amorphous InGaZnO4 (cooled at 270 K/ps), O atom (bonded to 1 In, 1 Ga and 1 Zn; 3.22 Å from the defect) at an O vacancy holding one H (charge +1; as H on metal; the missing O was bonded to 2 In and 1 Zn; nearest metals Zn at 1.9 Å, In at 2.1 Å, In at 2.3 Å, Ga at 3.2 Å and Ga at 3.3 Å) by LAK on r2SCAN geometries (remark: such values missed their lab check; a learned potential made the glass) -> ¹⁷O quadrupole coupling C_Q (eQV_zz/h) 5.03 MHz